Calculated properties

formula  space group  method  result
chromium vanadate-III  -  PBE  formation energy -2.2 eV per atom
Cs2Zn3N2Se  P6/mmm  PET-OMAD-S+D3(BJ) (machine-learned potential)  atomic volume 27 Å³ per atom